Computed values

A C dopant on an O site (CO) in HfZrO4 (space group Pc, #7) (on the O sublattice with 2 Hf and 2 Zr neighbours, average bond length 2.19 Å, total magnetization 0 μB for q = +2 and 1 μB for q = +1, in a metastable structure at q = +2) was studied in DD-r2SCAN (remark: one charge is never the lowest (negative U); the host also self-traps holes; such barriers missed their lab check, and real ones can be far lower), where its ΔEb for hole capture, q = +1 (classical, from potential energy curves along the configuration coordinate) equals 0.62 eV and its Eb (Marcus), hole capture, q = +1 equals 0.47 eV.
Within ωB97M-V//ωB97X-D3(BJ), the gas-phase dissociative electron attachment e⁻ + WCl5(NEt2) → WCl4(NEt2)⁻ + Cl (remark: not checked against measurements; far from the other functionals) is found to have an Eth (thermochemical, 0 K) of -1.07 eV.
Fe on In's site at the In core of the 30° Shockley partial in InP (space group F-43m) (Burgers vector 1/6⟨112⟩, line along ⟨110⟩, glide plane (111), core structure: glide set, with its core atoms paired along the line, one defect per 16.7 Å of line) was studied in r2SCAN, where its nearest-neighbour distance of Fe in the bulk, charge state -1 equals 2.38 angstrom, its Löwdin charge of Fe in the bulk, charge state -1 equals 0.98 e and its Hirshfeld moment on the Fe atom in the bulk crystal (q = -1) equals 3.34 μ_B.
A Ga atom (neighbours O at 1.83, 1.83 and 1.85 Å; H at 1.60 Å; nearest metal Ga at 2.69 Å; 1.6 Å from the defect) at interstitial H (charge -1; as H on metal; nearest metals Ga at 1.6 Å, Ga at 2.0 Å, Ga at 3.1 Å, Ga at 3.6 Å and Ga at 3.6 Å) in amorphous Ga2O3 (a-Ga2O3) was studied in LAK ΔSCF on r2SCAN geometries (remark: not checked against measurements; a learned potential made the glass; usually not the lowest form at this charge; without the cell's charged background, about 0.2 eV higher per unit of positive charge), where its Ga 2p chemical shift in binding energy, referenced to the average of all Ga sites in the defect-free film equals -0.53 eV.
Within r2SCAN on r2SCAN+rVV10 geometries, a surface Hf atom (bonded to 3 O and 3 F, and to O of the adsorbate; 2.7 Å below the adsorbate-free surface's top heavy atom) beside intact adsorbed EtOH on amorphous HfO2 with 6.7 F atoms/nm² (0.84 nm⁻² coverage) (remark: one small patch, and a learned potential made the glass; the surface is metastable, as it has a lower form; a bond of the surface opens) is found to have a Q_Bader of Hf (ground state) of 2.70 e and a QTAIM charge of Hf in the presence of the core hole, including the hole's charge of 2.87 e.
2H-MoS2 (P63/mmc) with Re on 2% of the Mo sites (3.7×10²⁰ cm⁻³) (bulk layered crystal, periodic array of neutral dopants, at the undoped r2SCAN+rVV10 lattice, no spin-orbit coupling) was studied in r2SCAN on r2SCAN+rVV10 geometries (remark: not checked against measurements), where its M_rms·V_cell for dopant scattering of electrons (q = 0.79 Å⁻¹, states 0.01 eV from Ec) equals 27 eV Å³.
A freestanding 1.09 nm thick membrane with (112) surface orientation, made of NbP (space group I4_1md, #109) (10 atomic planes, different top and bottom terminations (top: Nb), ordered array of 3.4 F adatoms per nm² on the upper surface) was studied in RPBE on rescaled r2SCAN geometries (remark: functionals differ widely on its moments), where its density of states at the Fermi energy per conductor atom equals 0.514 states/(eV atom).
Within r2SCAN+rVV10, the etch step (*Ge)GeH3 + H2O(g) → *GeH + GeH3(OH)(g) (H2O breaking the last Ge-Ge back bond) on Ge(111) surface with each topmost Ge atom bonded to one H atom (cell area 1.25 nm²) (remark: its k-points omit Γ, so the gap may be too wide) is found to have a pre-reaction highest occupied energy level of the slab with respect to vacuum of -4.68 eV, a vacuum-referenced lowest unoccupied eigenvalue of the slab prior to the step of -3.19 eV and an E_HOMO − E_vac of the slab (after the step, any gaseous product desorbed) of -4.69 eV.